Calculated properties

According to optB88-vdW, the (010) surface of Ta2WMo2 (Fmm2) (4.6 Å film) has a calculated electronic band gap of 0.00 eV.

At the LAK level, a sheet of Re2SSe2Te (P-1) (1 layer) shows an E_vac − E_CBM of 3.81 eV.

At the r²SCAN level, substitutional Nb on the Ta site in Mo₂TaVW₄ (P4̄m2) (1 in every 4 substituted) shows a substitution energy of 0.13 eV.

At the GGA-PBEsol level, substitutional Ru on the vanadium site in A15 PtV₃ (Pm3̄n) (1 in every 24 substituted) shows a substitution energy of 0.20 eV.

At the LDA level, a neutral K monovacancy in K₂Te₅ (C2/m) (28 atoms per supercell) shows a calculated electronic gap between occupied and empty levels of 0.000 eV.

At the PET-OMat-S (machine-learned potential) level, Mn₃Ni (P6₃/mmc) shows an E_f of -0.08 eV/atom.

At the HSE06 level, NSc₂Zn(001) surface (Cmcm) (t_film = 6.6 Å) shows a work function Φ of 3.41 eV.

According to HSE06, AsLi₂NaO₄ (Pmn2₁) has a unit cell dimension a of 6.942 Å, a unit-cell parameter b of 5.246 Å and a c-axis lattice parameter of 5.064 Å.

At the WC level, the (001) surface of WPd4 (I4/m) (3.8 Å film) (remark: doubtful: it includes the strain energy of another functional's geometry) shows a surface formation energy of 2.33 J m-2.

According to RPA@r²SCAN, As₃B₄P (P6₃mc) has an E_f of -0.23 eV/atom.

At the LDA level, the (100) surface plane of cherepanovite (rhodium monoarsenide) (t_film = 11.2 Å) shows a work function Φ of 5.15 eV.

At the r²SCAN-L level, ordered Zr₀.₅Ti₀.₅Pd (P4/mmm) shows a calculated electronic band gap of 0.00 eV.

According to GGA-PBEsol, a neutral Al monovacancy (site 1 of 2) in barium thioaluminate (P4/nbm) (28 atoms per supercell) has a total spin magnetic moment of the cell of 1 Bohr magnetons and a largest atomic spin magnetic moment of 0.283 Bohr magnetons.

According to GGA-PBEsol, substitutional C on the O site in inverse perovskite Ca₃OSn (1 in every 8 substituted) (remark: doubtful: the moment doesn't fit the electron count, so bands are partly filled on this k-mesh) has a calculated electronic gap between occupied and empty levels of 0.000 eV.

At the r²SCAN level, CoCr₂ (I4/mmm) shows an average volume per atom of 10.9 A^3/atom.

According to r²SCAN+D3(BJ), a sheet of ZrTi2Sn2Se10 (C2/m) (2 layers) has an energy of cleavage of 0.35 J m-2.